first transition state in the aqueous cleavage of the Ge-O bond of Ge(OH)3-OH by F⁻, 3 further explicit waters, etchant at 1 mol/L, associative path; at this point: Ge-F forms by ωB97M-V/SMD//B3LYP-D4 => Ge-F Wiberg bond order (forming bond) 0.17